Computed values

crystal & space group & case & method & mean atomic volume [Å^3/atom] \\
\hline
half-Heusler ScRhTe & - & (001) biaxial strain, ε = +0.75% & DFT-HSE06 & 20.5 \\
TaVMoRu & P4mm & - & DFT (LDA) & 14.5 \\
TaNbN$_{2}$ & Amm2 & - & DFT-r2SCAN & 10.6 \\
Li$_{2}$HfZnIn$_{2}$ & I4mm & - & r2SCAN+SOC & 18.0 \\